DFT results

- Mg3Cu3S4Te2 (P3m1): DFT-PBEsol volume 22 Å³ per atom
- zinc-blende BeS (F-43m): DFT-r2SCAN (remark: without LO-TO splitting) highest zone-center phonon frequency 556 cm⁻¹
- In₄NPAs₂ (#38): DFT-r2SCAN density 5.618 g/cm³, mean distance to the nearest neighbour 2.396 Å, lattice constant a 4.078 Å, lattice constant b 8.190 Å, lattice constant c 11.58 Å, mean distance from the In site to its first shell of neighbours 2.411 Å
- Al₇P₂As₃Sb₂ (#160), (10-10) biaxial strain, ε = -3%: TASK calculated band gap 0.6 eV
- AlInN₂ (#115), uniaxial [100] strain of +1%: SOGGA11 (remark: doubtful) static dielectric constant 11
- LaAgZnSb₂ (#156): DFT-r2SCAN formation energy -0.6 eV per atom
- SnZnS₂ (#160): DFT (LDA) calculated smallest direct gap 0.926 eV
- rock salt titanium(IV) carbide, uniaxial [110] strain of +1.5%: TPSS calculated band gap 0.0 eV